Computed values

| compound | system | method | remark | result |
|---|---|---|---|---|
| O vacancy with 2 N in place of 2 O beside it near the interface of amorphous Al2O3 on β-Ga2O3(-201) | within non-crystalline Al2O3, 1.1 Å from interface no. 1 | HSE06 hybrid DFT | one site in one model; one charge is only metastable; this method missed its lab check | (-1/-2) charge transition level above the VBM of β-Ga2O3 4.65 eV |
| near-interfacial V_O center in the SiO2 (amorphous)/β-Ga2O3(-201) stack | β-Ga2O3 side of interface 1, 2.9 Å deep, site bound to 4 Ga atoms | r2SCAN meta-GGA | one site in one model; one charge is only metastable; the same calculation in HSE06 missed its lab check | (0/-1) charge transition level above the VBM of β-Ga2O3 3.35 eV |